Task: estimate the DFT (r2SCAN) result for Pd<sub>4</sub>PtAu<sub>5</sub> in #2.
Answer: V/N 16.2 A^3/atom

Task: estimate the DFT (r2SCAN) result for AcMgSnH in P4/nmm.
Answer: V/N 23.0 A^3/atom